[PBEsol] ScZn3 (P63/mmc, No. 194), Hf at the Sc position (Hf_Sc), 16.7% Hf doping: density of states within about 0.4 eV of the Fermi energy = 0.467 states/eV per atom
[PBE] ordered Hf0.5Zr0.5W2 (F-43m, No. 216), neutral Zr-on-Hf antisite defect (Zr_Hf), 24 atoms per supercell: density of states within about 0.4 eV of the Fermi energy = 0.483 states/eV per atom
[PBE+rVV10L] NbMoSe4 (P-6m2, No. 187), neutral Nb-on-Mo antisite defect (Nb_Mo), 24 atoms per supercell (remark: doubtful): density of states within about 0.4 eV of the Fermi energy = 0.530 states/eV per atom
[PBEsol] TiNbC2 (P4/mmm), neutral Nb vacancy, 32-atom cell: density of states within about 0.4 eV of the Fermi energy = 0.301 states/eV per atom
[PBE] SrIn2 (Cmcm, No. 63), Y at the Sr position (Y_Sr), site fraction 1/8: density of states within about 0.4 eV of the Fermi energy = 0.256 states/eV per atom
[LAK] Cs2NbF6 (P-3m1), neutral Cs interstitial, 27-atom cell (remark: doubtful): density of states within about 0.4 eV of the Fermi energy = 0.513 states/eV per atom
[RPBE] SrPbNb2O6 (P4/mmm, No. 123): density of states within about 0.4 eV of the Fermi energy = 0.321 states/eV per atom
[optB88-vdW] TaTi3Se8 (P-3m1), neutral Se vacancy (site 2 of 4), 36-atom cell: density of states within about 0.4 eV of the Fermi energy = 0.460 states/eV per atom
[PBEsol] A15 Nb3Ge (remark: doubtful: the average over energy may be far from the value at the Fermi level itself, and can even change the other way): density of states within about 0.4 eV of the Fermi energy = 1.019 states/eV per atom
[PBE] LiMgPdHg (F-43m, No. 216), Zn at the Hg position (Zn_Hg), site fraction 1/8: density of states within about 0.4 eV of the Fermi energy = 0.337 states/eV per atom
[LDA] TiAg (P4/nmm, No. 129): density of states within about 0.4 eV of the Fermi energy = 0.552 states/eV per atom
[r²SCAN] HfNbTi2O8 (P1, No. 1), neutral native Ti interstitial (Ti_i), 36 atoms per supercell: density of states within about 0.4 eV of the Fermi energy = 0.350 states/eV per atom